{"formula": "MgIr4B3", "sg": "Pmmm", "xc": "r2SCAN", "mean Bader basin volume V_Bader of Mg [Å3]": 5.3, "mean Bader basin volume V_Bader of Ir [Å3]": 17.6, "mean Bader basin volume V_Bader of B [Å3]": 6.2}
{"formula": "Pt8Zn2Sb", "sg": "C2/m", "xc": "r2SCAN", "mean Bader basin volume V_Bader of Pt [Å3]": 17.0, "mean Bader basin volume V_Bader of Zn [Å3]": 10.0, "mean Bader basin volume V_Bader of Sb [Å3]": 15.0}